Calculated properties

rev-vdW-DF2 gives AlI4* dissociating to AlI3* + I* on Al/Cu-terminated θ-CuAl2(101) an Al-I bond length in the transition state (breaking bond) of 2.74 angstrom, a magnitude of the TS imaginary frequency with the slab atoms held fixed of 56 1/cm, a net Bader charge of the adsorbate at the transition state of -0.65 e and a zero-point energy correction to the forward activation energy of -0.01 eV.